Calculated properties

At the SevenNet-l3i5 (machine-learned potential) level, dimolybdenum boride (Mo2B) in P-31m (remark: without LO-TO splitting) shows a top optical phonon of 721 cm⁻¹.

According to PET-MAD-S 1.6 (machine-learned potential), Sr2Cu3O5 in Immm (-2.25% isotropic strain within the (001) plane) has an energy relative to the unstrained cell of 9.137 meV/atom and a mean in-plane stress, positive in tension of -5.487 GPa.

At the r2SCAN level, ordered NbCoSi0.5Ge0.5 in P-4m2 (+2.4% uniaxial deformation along [001], cell otherwise fixed) (remark: doubtful) shows a hole mass (harmonic mean over directions) of 0.583 m_e.

According to PBEsol, Rb2MgMnF6 in Fm-3m (FM state) has a Poisson's ratio (Hill average) of 0.278, a longitudinal speed of sound in a polycrystal of 5.337 km/s, a transverse speed of sound in a polycrystal of 2.961 km/s and an elastic Debye temperature of 406.2 K.